[r2SCAN+rVV10 on rev-vdW-DF2 geometries] bare Al(111), ordered monolayer of the sulfonic acid C18H38O3S (R-SO3H → RSO3* + ½ H2, R = octadecyl), 3.63 molecules per nm², 1 per cell (remark: not checked against measurements): work function of the uncoated surface = 4.17 eV